- SnLi2TeO6 [No. 146]: DFT-PBE crystallographic density D_x 5.497 g/cm³, nearest-neighbor distance averaged over all atoms 1.972 Å, a 5.198 Å, lattice parameter c 13.79 Å, avg. NN distance at the Sn site (6 neighbors) 2.095 Å
- coloradoite (HgTe): DFT-PBE crystallographic density D_x 7.423 g/cm³, nearest-neighbor distance averaged over all atoms 2.878 Å, a 6.647 Å, avg. NN distance at the Hg site (4 neighbors) 2.878 Å; vs experiment: density = 8120 kg/m³ (cubic), a = 6.444 Å (coloradoite)
- zinc-blende GaSb [No. 216], +1% uniaxial strain along [001]: DFT-PBEsol crystallographic density D_x 5.547 g/cm³, nearest-neighbor distance averaged over all atoms 2.650 Å, shortest Sb–neighbor distance in the first coordination shell 2.650 Å, maximum distance from Sb to its first-shell neighbors 2.650 Å, mean transverse strain ε_trans -0.282 %; vs experiment: unstrained GaSb (F-43m): density = 5.61 g/cm³ (300 K)
- zinc-blende SnGe: DFT (LDA) crystallographic density D_x 5.749 g/cm³, nearest-neighbor distance averaged over all atoms 2.618 Å, a 6.047 Å, shortest interatomic distance involving Sn 2.618 Å
- Hg2AsBr [No. 166]: DFT-PBE crystallographic density D_x 8.663 g/cm³, nearest-neighbor distance averaged over all atoms 2.906 Å, a 4.176 Å, lattice parameter c 21.17 Å, avg. NN distance at the As site (6 neighbors) 2.815 Å
- ZnMgSe2 [No. 156], P3m1 order with 12% unlike pairs: DFT (LDA) crystallographic density D_x 4.378 g/cm³, nearest-neighbor distance averaged over all atoms 2.463 Å, a 4.035 Å, lattice parameter c 26.65 Å
- TaScO4 [No. 4]: DFT-PBEsol crystallographic density D_x 7.425 g/cm³, nearest-neighbor distance averaged over all atoms 2.013 Å, a 4.999 Å, unit-cell parameter b 5.059 Å, lattice parameter c 5.202 Å, interaxial angle β in the conventional cell 99.71 °
- TiGeO4 [No. 30]: DFT-PBEsol crystallographic density D_x 5.236 g/cm³, nearest-neighbor distance averaged over all atoms 1.874 Å, a 4.856 Å, unit-cell parameter b 4.483 Å, lattice parameter c 5.375 Å, avg. NN distance at the Ti site (6 neighbors) 1.969 Å